Simulation summary

| Formula | Space group | System | Method | Remark | Result |
|---|---|---|---|---|---|
| CuGa2AsSe2 | Cmc21 | (010) surface, 10.3 Å film | vdW-DF | doubtful: it includes the strain energy of another functional's geometry | surface energy 0.32 J/m² |
| monoclinic Mg2Cd4Se3Te3 | No. 8 | - | DFT-HSE06 | - | calculated widest gap near the Fermi level 1.492 eV; calculated gap between filled and empty levels 1.492 eV |
| tetragonal ScNiC2 | No. 129 | (100) facet, 10.0 Å film | DFT-r2SCAN | - | density of states within about 0.2 eV of the Fermi level 0.454 states/eV per atom |
| fluorite-type radium fluoride | - | (311) facet, 9.5 Å film | DFT-PBEsol | - | calculated band gap 4.62 eV |
| Sr6Sb3O2 | - | slab cut parallel to the (101) plane, about 15 Å thick (on the ordered crystal's own axes) | DFT-r2SCAN | - | work function 3.07 eV |
| hexagonal TaAu5 | No. 189 | (10-10) facet, 12.8 Å film | HSE12s | - | work function 5.19 eV |
| tetragonal iridium | No. 139 | Re_Ir center, 1 in 36 | r2SCAN+D3(BJ)-ATM+SOC | - | density of states within about 0.4 eV of the Fermi level 0.877 states/eV per atom |
| delafossite copper indium oxide | - | Ir_Cu center, 1 in 13 | DFT-PBEsol | - | substitution energy 2.93 eV |
| orthorhombic ScNiNO | No. 47 | V_O (q = 0) center, 32-atom cell, from the pure elements | DFT-PBEsol | - | defect formation energy 2.58 eV |
| LaCo2P2 | P4/nmm | (100) surface, 8.0 Å film | DFT-r2SCAN | - | surface energy 1.30 J/m² |
| tetragonal Cd4SnS5 | No. 139 | - | SOGGA | doubtful: it includes the strain energy of another functional's geometry | energy of formation -0.50 eV per atom |
| tetragonal KTlCl2 | No. 123 | - | DFT-HSE06 | - | calculated widest gap near the Fermi level 2.954 eV; calculated gap between filled and empty levels 2.954 eV |
| La | - | (0001) film, about 15 Å thick, with Ca for the outermost La | DFT-PBEsol | - | work function 3.08 eV |
| tetragonal Ta4Mo | No. 87 | - | PBEsol+DMFT | - | calculated band gap 0.00 eV |
| CsAuTe | - | slab cut parallel to the (001) plane, about 14 Å thick | DFT-PBEsol | - | electron affinity 2.39 eV |
| orthorhombic TaRh2 | No. 65 | - | DFT-HSE06 | doubtful: it includes the strain energy of another functional's geometry | energy of formation -0.78 eV per atom |
| monoclinic La8P4S3 | No. 12 | V_S (q = 0) center (site 1 of 2), 30-atom cell | DFT-PBEsol | - | density of states within about 0.4 eV of the Fermi level 0.682 states/eV per atom |
| LaBiAl2O6 | Imm2 | Si substituting for Bi, 1 in 4 | DFT-HSE06 | - | calculated widest gap near the Fermi level 2.318 eV; calculated gap between filled and empty levels 2.180 eV; net spin moment of the cell 1 μB |
| tetragonal HfTi3Nb2N6 | No. 123 | Na_Hf center, 1 in 4 | r2SCAN+SOC | doubtful: it includes the strain energy of another functional's geometry | substitution energy 1.67 eV |
| cubic Fe7Al4Ge6 | No. 229 | Co_Fe center (6-fold site), 1 in 14 | DFT-r2SCAN | doubtful | density of states within about 0.4 eV of the Fermi level 0.407 states/eV per atom; spin polarisation near the Fermi level -50.71 %; net spin moment of the cell 17.86 μB; largest spin moment on one atom 1.901 μB |
| CeTeCl | - | slab cut parallel to the (001) plane, about 8 Å thick, with O for the outermost Te | DFT-r2SCAN | - | calculated band gap 0.00 eV |
| hexagonal NbIrZn | No. 189 | Li_Zn center, 1 in 9 | DFT-PBEsol | - | density of states within about 0.4 eV of the Fermi level 0.691 states/eV per atom |
| tetragonal ScFeC2 | No. 129 | (100) facet, 6.6 Å film | DFT-HSE06 | doubtful: the k-mesh, or the interpolation on it, may be too coarse | work function 3.45 eV |
| tetragonal FrAuI2Cl | No. 139 | (100) facet, 4.1 Å film | DFT-HSE06 | - | calculated smallest direct gap 1.617 eV |
| monoclinic HfW3Pd4Si4 | No. 6 | - | DFT-r2SCAN | doubtful: the cell and its end members may not have kept one structure | energy of mixing from WPdSi and HfPdSi in the Pnma structure -9.370 meV/atom |
| CaTiF5 | C2/c | Pb substituting for Ti, 16.7% Pb | r2SCAN+rVV10 | doubtful: this method may have relaxed the cell to another structure than the given one | calculated widest gap near the Fermi level 2.939 eV |
| hexagonal CaVGe3 | No. 194 | (10-10) facet, 5.3 Å film | DFT-PBEsol | - | work function 4.14 eV |
| tetragonal YFe2Ge2 | No. 139 | As_Ge center, 25% As | DFT (LDA) | - | density of states within about 0.4 eV of the Fermi level 0.912 states/eV per atom; net spin moment of the cell 0.000 μB; largest spin moment on one atom 0.000 μB; spin polarisation near the Fermi level -8.48 % |
| tetragonal Ti2NbRu3 | No. 123 | Pd_Ru center (site 3 of 4), 4.17% Pd | r2SCAN+rVV10 | doubtful: the cells may differ in a second way, such as a distortion that only some of them made, so their differences needn't come from the stated change | density of states within about 0.4 eV of the Fermi level 0.598 states/eV per atom |
| CuBi | - | Ge_Bi center (11-fold site) in a sheet, 1 in 16 | DFT-r2SCAN | - | lattice constant a 4.222 Å; lattice constant b 5.082 Å; height between the outermost atoms 5.005 Å; mean distance from the doped site to its 11 nearest neighbours 3.010 Å; change in area per atom -1.343 % |
| Y5ZrSb6 | C2/m | (010) surface, 19.3 Å film | DFT-PBEsol | - | density of states within about 0.2 eV of the Fermi level 0.299 states/eV per atom |
| cubic La6Sn2NO | No. 225 | C_N center, 1 in 4 | DFT-PBEsol | - | substitution energy 2.74 eV |